According to GGA-PBEsol, Cu-site Mg at the symmetric tilt grain boundary with (101) boundary plane and [010] tilt axis in θ-CuAl₂ (one segregated atom for every 0.92 nm² of boundary) (remark: not checked against measurements; a lower structure of the clean boundary exists) has a ΔW_sep per solute atom (Rice-Wang), solute at the most stable site of either fracture surface, negative for embrittlement of -1.31 eV. According to rev-vdW-DF2, the reaction RuCl(CO)2* → Ru(CO)2* + Cl* on Al-terminated RuAl(100) (remark: this method puts whole depositions too far uphill) has a reaction energy for separately adsorbed reactants and products of -0.35 eV. At the HSE level, the Au interstitial in α-quartz silicon(IV) oxide (at the lowest point of the migration energy curve) (remark: a rival form or path lies close; not checked against measurements) shows a defect relaxation volume in charge state -1 at E_F = E_VBM of 45.5 Å3 and a relaxation volume for q = -1, E_F at the CBM of 28.7 Å3. At the transition-state theory on r2SCAN+rVV10 (no better than guessing on published processes) level, the initial uptake of tetrakis(dimethylamido)hafnium after the inhibitor (diethylamino)trimethylsilane (100 Pa; a full layer wherever it stays) on W(110) (clean) vs. a-HfO₂ (6.7 OH nm⁻²) (precursor partial pressure 10 Pa) (remark: this method missed its lab check on sticking probabilities; first steps on ideal surfaces, not a film's selectivity; one patch of a glass that a learned potential made; the limits are for a further step that takes 1 s or no time; this approach missed its lab check on selectivity; uptake on W(110) may be too high) shows a lower limit of log_10[R_uptake(W(110))/R_uptake(HfO₂)] at 150 °C of -12.4 and an orders of magnitude by which uptake on W(110) is faster than on HfO₂ at 150 °C, upper limit of 0.6.